Simulation summary

InxRh1−xN (x = 0.75) (#186), statistically disordered mixed crystal
functional: r²SCAN
mixing enthalpy ΔH_mix: 182.5 meV atom⁻¹
ΔH_mix/[x(1 − x)]: 1.947 eV per shared site
spin magnetisation per atom: 0.01 μB/atom
theoretical density: 7.08 g/cm^3
deviation from Vegard's law, (V − V_Vegard)/V_Vegard: 0.9 %